With HSEsol, we obtain for CaAuO2 (#12) a calculated VBM–CBM gap of 2.12 eV.
With HSE12+SOC, we obtain for CaInBr3 (Cmcm) a calculated VBM–CBM gap of 4.10 eV.
In experiments on unstrained Ni3Al (Cu3Au type, Pm-3m), the band gap is 0 eV (a metal, no gap). With HSE06, we obtain for L12 trinickel aluminide (ε_biax = +0.8% in the (001) plane) a calculated VBM–CBM gap of 0.00 eV.
When unstrained Pt0.5Ni0.5 (alloy, disordered fcc, Fm-3m) is measured, the band gap is 0 eV (a metal, no gap). Calculations on PtNi (R-3m) (on the lattice of CuNi) with HSE06 yield a calculated VBM–CBM gap of 0.00 eV.
Experimentally, CaF2 (fluorite, Fm-3m) has a band gap of 12.0 eV. With HSE06, we obtain for CaF2 (calcium difluoride) (#62) a calculated VBM–CBM gap of 10.02 eV.
With B1WC, we obtain for Pb3GeSn2S2Se4 (#38) a calculated VBM–CBM gap of 0.71 eV.
With HSE06, we obtain for Fr2KBr3 (#164) a calculated VBM–CBM gap of 5.04 eV.
With HSE06, we obtain for La3Rh2In3 (#189) a calculated VBM–CBM gap of 0.00 eV.
Calculations on HfZr2NbN4 (#156) with HSE06 yield a calculated VBM–CBM gap of 0.00 eV.
With r2SCAN, we obtain for MgHg6Se5Te2 (R3m) (-2.4% biaxial strain in the (0001) plane) a calculated VBM–CBM gap of 0.00 eV.
Calculations on Mg2RuGa3 (#166) with HSE06 yield a calculated VBM–CBM gap of 0.00 eV.
Calculations on Sn4C5 (#87) with SCAN yield a calculated VBM–CBM gap of 0.00 eV.